Simulation summary

- 4H-SiC in P63mc, hexagonal, (Mg_Si–Va_Si) defect complex, both defects at cubic (k) sites of the Si sublattice, net magnetic moment 1 μB at q = -1 and 2 μB at q = -2, not the lowest-energy form but a metastable one at q = -2: DD-r²SCAN (remark: the same atoms are lower as another defect; may be a broken-symmetry spin state; the spin is unsure; the pair isn't bound at some charges; one vibration describes it poorly; from an extrapolated curve; such barriers missed their lab check, and real ones can be far lower) hole capture barrier E_b (classical, CCD, initial charge state q = -2) 2.45 eV
- hexagonal La2O3 in P-3m1, trigonal, N_O center, M_tot = 1 μ_B at q = +2, M_tot = 0 μ_B at q = +1: DD-r²SCAN (remark: one charge is never the lowest (negative U); the host also self-traps holes; such barriers missed their lab check, and real ones can be far lower) hole capture barrier E_b (classical, CCD, initial charge state q = +1) 0.33 eV, Marcus-theory energy barrier to hole capture, initial charge +1 0.30 eV
- ZnGaInO4 in P2/m, monoclinic, (Va_Ga–Va_O) defect complex, ordered cation arrangement, at the O site with 2 Ga and 2 Zn nearest neighbours, mean distance 1.99 Å, net magnetization 1 μB in charge state +2 and 2 μB in charge state +1, metastable structure in charge state +2: HISS (remark: may be a broken-symmetry spin state; one charge is never the lowest (negative U); the carrier's state changes on the way, so the curve is extrapolated; from an extrapolated curve; such barriers missed their lab check, and real ones can be far lower) height of the crossing point above the initial-state minimum in the configuration coordinate diagram, electron capture at q = +2 0.65 eV
- bixbyite In2O3 in Ia-3, Hf on In's site next to a vacancy of O, on the In site with 6 O neighbours at a mean 2.19 Å, net spin 0 μB at charge +3 and 1 μB at charge +2: hybrid DFT (HSE06) (remark: the pair isn't bound at some charges; the host also self-traps holes; such barriers missed their lab check, and real ones can be far lower) hole capture barrier E_b (classical, CCD, initial charge state q = +2) 0.67 eV
- β-Ga2O3 in C2/m, monoclinic, O_i center, overall spin moment 0 μB when the defect charge is 0, 1 μB when it is -1, metastable arrangement when it is 0: HISS (remark: a lower electronic state was found; one charge is never the lowest (negative U); one vibration describes it poorly; such barriers missed their lab check, and real ones can be far lower) height of the crossing point above the initial-state minimum in the configuration coordinate diagram, electron capture at q = 0 0.90 eV
- zinc-blende GaAs, (O_As–Va_As) defect complex, overall spin moment 1 μB when the defect charge is +1, 0 μB when it is 0, metastable arrangement when it is +1: HISS (remark: one charge is never the lowest (negative U); one vibration describes it poorly; from an extrapolated curve; such barriers missed their lab check, and real ones can be far lower) hole capture barrier E_b (classical, CCD, initial charge state q = 0) 0.00 eV, Marcus-theory energy barrier to hole capture, initial charge 0 0.00 eV
- monoclinic HfO2, (N_O–Ta_Hf) defect complex, 4-fold Hf-coordinated O site, mean distance 2.20 Å, total magnetic moment 1 μB for q = +1 and 0 μB for q = 0, metastable configuration for q = +1: hybrid DFT (HSE06) (remark: one charge is never the lowest (negative U); such barriers missed their lab check, and real ones can be far lower) height of the crossing point above the initial-state minimum in the configuration coordinate diagram, electron capture at q = +1 2.02 eV, nonradiative electron capture barrier in the Marcus approximation, charge state +1 before capture 2.23 eV
- diamond cubic Si, (Pt_Si–F_i) defect complex, overall spin moment 1 μB when the defect charge is 0, 0 μB when it is -1, metastable arrangement when it is 0: HISS (remark: from an extrapolated curve; such barriers missed their lab check, and real ones can be far lower) height of the crossing point above the initial-state minimum in the configuration coordinate diagram, electron capture at q = 0 0.47 eV, hole capture barrier E_b (classical, CCD, initial charge state q = -1) 0.56 eV